{"formula": "SiH2I2 on the Si-terminated PtSi(011) surface (axes b < a < c) with a precoverage of 10.1 F per nm²", "case": "slab cell with a surface area of 1.58 nm²", "xc": "optB88-vdW//rev-vdW-DF2", "remark": "the same calculation in rev-vdW-DF2 missed its lab check on clean surfaces; the surface itself rearranges; the layer rearranges into a lower form than its reference; an adsorbed state may be short-lived; it may split as it lands; the layer has a lower arrangement that the search missed; may include a further rebuilding of the surface; it binds differently on the clean surface", "change in adsorbate binding energy from the clean surface (positive = weakened, negative = strengthened) [eV]": 0.10}
{"formula": "dissociation of adsorbed SiI3CH3 into adsorbed CH3 and SiI3 on Si-terminated C49 TiSi2(021) (lattice parameters a < c < b)", "xc": "harmonic transition-state theory on RPBE//rev-vdW-DF2", "remark": "the surface itself rearranges; an adsorbate has partly split; a lower path, on which other bonds change too, may exist; only an estimate, as no saddle converged", "log₁₀(k_−1/s⁻¹), reverse step, per site with θ = 1 for each reacting adsorbate, T = 300 °C": 1.7}
{"formula": "aminated monoclinic HfO2(001), with 3.8 bridging NH2 and 3.8 bridging OH per nm²", "case": "surface Hf atom (bonded to 5 O and N, and to F of the adsorbate; 1.1 Å below the adsorbate-free surface's top heavy atom) beside reacted XeF2 (split into Xe (with no bond to the surface) and 2 × F (on Hf)), coverage 0.95 per nm²", "xc": "PBEsol ΔSCF on r2SCAN+rVV10 geometries", "remark": "its lab check passed, but had no case like this; the surface is metastable, as it has a lower form; other products may be lower; less sure for a transition metal in a compound", "ΔEB(Hf 4f7/2) relative to the substrate line [eV]": -0.15}
{"formula": "beta-Si3N4", "case": "Pt-for-Si substitution (PtSi), charge state -2", "xc": "r2SCAN meta-GGA", "remark": "such values missed their lab check; the ground state's spin is unsure", "ΔEB(N 1s) w.r.t. perfect bulk (initial-state approx., 1 atom, 1.9 Å from defect center) [eV]": -1.42, "initial-state N 1s core-level binding-energy shift relative to the perfect crystal (single atom 2.0 Å from the defect center, lower value of the 2 inequivalent sites at that distance) [eV]": -1.60, "N 1s BE shift vs. defect-free bulk in the initial-state approximation (single atom 2.0 Å from the defect centre, higher-valued of 2 environments at this distance) [eV]": -1.09, "ΔEB(N 1s) w.r.t. perfect bulk (initial-state approx., 1 atom, 2.3 Å from defect center) [eV]": -2.80, "ΔEB(N 1s) w.r.t. perfect bulk (initial-state approx., 1 atom, 3.0 Å from defect center) [eV]": -1.09, "ΔEB(N 1s) w.r.t. perfect bulk (initial-state approx., 1 atom, 3.1 Å from defect center) [eV]": -0.96}
{"formula": "the reactant complex of the gas-phase ligand exchange GeH(CH3)3 + Al(CH3)3 → Ge(CH3)4 + AlH(CH3)2", "case": "singlet", "xc": "PW6B95-D3(BJ)//ωB97X-D3(BJ)", "remark": "not checked against measurements", "298 K enthalpy referenced to the isolated reactants [kJ/mol]": -32.2}
{"formula": "gallium zinc oxide (amorphous, 1 Ga per 2 Zn)", "case": "O atom (bonded to 1 Ga and 3 Zn; 3.12 Å from the defect) at an O vacancy holding two H (charge 0; as two H on metals; the missing O was bonded to 1 Ga and 3 Zn; nearest metals Ga at 1.8 Å, Zn at 2.1 Å, Zn at 2.2 Å, Zn at 3.1 Å and Zn at 3.2 Å)", "xc": "r2SCAN meta-GGA", "remark": "not checked against measurements; a learned potential made the glass; includes a lasting rearrangement of the glass; with the core hole its sign may differ", "O 1s BE shift (initial state only) vs. mean O BE of the defect-free film [eV]": 0.58, "change in the atom's initial-state O 1s binding energy on introducing the defect [eV]": 0.18}
{"formula": "amorphous 2:1:1 indium-gallium-zinc oxide", "case": "O atom (bonded to 3 In and 1 Zn; 3.64 Å from the defect) at interstitial H (charge +1; as a hydroxyl; nearest metals In at 2.5 Å, In at 2.5 Å, Ga at 2.5 Å, Ga at 2.5 Å and In at 2.9 Å)", "xc": "HSE06 on r2SCAN geometries", "remark": "such values missed their lab check; a learned potential made the glass", "nuclear quadrupole coupling constant C_Q of ¹⁷O [MHz]": -2.38}
{"formula": "2H-AlN", "case": "defect pair of a N vacancy and a S-for-N substitution (VN–SN), charge +1, spin 1/2, about C1 symmetry, nucleus: Al with 3 N at 1.88 to 1.90 Å, 2.67 Å from the atom with the most spin", "xc": "PBEsol on HSE06 geometries", "²⁷Al CQ [MHz]": 9.25, "integrated spin magnetization in the atom's Voronoi volume [electrons]": 0.134}
{"formula": "the reaction CH2CHCHC* → CHCHCHC* + H* on Al/Cu-terminated η2-CuAl(001) (axes b < c < a)", "xc": "RPBE//rev-vdW-DF2", "remark": "not checked against measurements", "ΔE of reaction with adsorbates at infinite separation [eV]": 0.48}
{"formula": "corundum (Al2O3)", "case": "defect pair of a Si-for-Al substitution and a C-for-Al substitution (SiAl–CAl), lowest formation energy configuration for each q", "xc": "HSE06 hybrid DFT", "remark": "the supercell may bias an open shell's anisotropy; not checked against measurements", "dΔE_f/dε for (001) in-plane biaxial strain (positive in tension), q = +1, εF = 0 at the VBM [meV/%]": 350, "strain coefficient of the formation energy for uniaxial stress along [100], tension positive, charge state q = +1, EF = VBM [meV/%]": 123}
{"formula": "aqueous acid attack by H3O⁺ on cluster-modeled SiGe (Si(OH)3-GeH3) with hydrolytic Si-Ge bond rupture", "case": "3 extra explicit H2O, [etchant] = 1 M, associative pathway", "xc": "PBE0-D3(BJ)/SMD//B3LYP-D4", "remark": "this method missed its lab check; in ωB97M-V/SMD it lies below a neighboring minimum, so is no barrier from that side; probably too high, as the hydronium must stay beside the bond", "Gibbs free energy of TS3 (3 H transfers) relative to the separated reactants at 25 °C [kJ/mol]": 91.2}
{"formula": "θ-TaN(0001) terminated by a full layer of NH at the sites of the next N layer", "case": "reaction N-H* + SiMe3(NMe2) → N-SiMe3* + HNMe2 (first ligand exchange), in-plane supercell area 0.89 nm²", "xc": "RPBE//r2SCAN+rVV10", "remark": "r2SCAN+rVV10 missed its lab check on barriers; its electronic state is in doubt", "transition-state energy relative to the adsorbed state [eV]": 3.57, "apparent activation energy (TS relative to the separated reactants) [eV]": 4.02, "Eb,rev referenced to the adsorbed products [eV]": 3.09, "overall activation energy, largest rise from any state to a later one, with desorption included [eV]": 4.02}
{"formula": "amorphous-phase Ti45B30N25", "case": "quenched from the melt", "xc": "DFT (PBEsol)", "remark": "some light atoms bonded to each other; a learned potential made the glass", "g(EF) [states/(eV atom)]": 0.44}
{"formula": "initially bare Nb(110), after adsorbing 26.1 F per nm²", "case": "0.92 nm² cell", "xc": "rev-vdW-DF2//r2SCAN+rVV10", "remark": "a rebuilt layer, which a real surface needn't reach; r2SCAN+rVV10 missed its lab check on level shifts", "work function (WF) [eV]": 5.54, "ΔWF vs. unmodified surface [eV]": 0.82}
{"formula": "amorphous 1:1:4 indium-gallium-zinc oxide", "case": "quenched sample no. 6, free of defects", "xc": "r2SCAN ΔSCF", "remark": "such values missed their lab check; a learned potential made the glass", "shift of the mean ΔBE (O 1s − In 3d) from its value in crystalline In2O3 [eV]": 0.06, "change in the mean core-level separation Eb(O 1s) − Eb(Ga 2p) compared with the β-Ga2O3 crystal [eV]": -0.15, "shift of the mean ΔBE (O 1s − Zn 2p) from its value in crystalline ZnO [eV]": -0.24}
{"formula": "amorphous 5:1:6 indium-gallium-zinc oxide", "case": "O atom (bonded to 1 In and 3 Zn; 2.85 Å from the defect) at interstitial H (charge -1; as H on metal; nearest metals Zn at 1.6 Å, Zn at 1.7 Å, In at 3.1 Å, In at 3.4 Å and Zn at 3.4 Å)", "xc": "LAK on r2SCAN geometries", "remark": "such values missed their lab check; a learned potential made the glass; usually not the lowest form at this charge; includes a lasting rearrangement of the glass", "nuclear quadrupole coupling constant C_Q of ¹⁷O [MHz]": -2.33}